Computed values

At the r2SCAN meta-GGA level, U₂CoGe₂ (space group C2/m) shows a bulk modulus of 98 GPa.
At the r2SCAN meta-GGA level, a (101̄) slab of GaSb₂Te₂Cl₄ (space group P1̄) (slab: large) shows an adsorption energy of CO by r2SCAN of -0.19 eV.